Simulation summary

Crystal, Space group, System, Functional, Remark, Result
hafnon (HfSiO4), -, "Si antisite on the Hf site (Si(Hf)), charge +2, spin 1, about C1 symmetry, nucleus: O with 1 Si at 1.57 Å and 1 Hf at 2.06 Å, 2.85 Å from the atom with the most spin", r²SCAN on HSE06 geometries, "a lower, rearranged state exists", e²qQ/h for ¹⁷O -2.55 MHz; atomic spin population (Voronoi partitioning) 0.133 electrons
Sb substituting for Si at the (112)[1-10] symmetric tilt grain boundary in C11b WSi2, -, "most stable site, one solute atom per 0.82 nm²", DFT-r2SCAN, -, shortest Sb-Si distance from the solute 2.60 angstrom; shortest Sb-W distance from the solute 2.77 angstrom; Bader charge of the antimony solute 0.06 e; antimony solute atomic volume from Voronoi analysis 18.3 Å³
MgF2(110), -, "reaction Mg* + 2 F* + 2 SiBr4(g) → Mg vacancy + MgBr2(g) + 2 SiFBr3(g) at a top Mg atom (originally bonded to 5 F), 1.58 nm² cell", ωB97M-V//r²SCAN+rVV10, r2SCAN+rVV10 missed its lab check on which materials etch, total reaction energy per atom removed 4.28 eV
monoclinic HfO2, P21/c, interstitial B, DD-RSH-CAM, a lower state may be missing; this method missed its lab check, charge-state transition level (+3/+1) referenced to the VBM 4.63 eV; charge-state transition level (+3/+1) under the CBM 2.15 eV; charge-state transition level (+1/-1) referenced to the VBM 5.66 eV; charge-state transition level (+1/-1) under the CBM 1.12 eV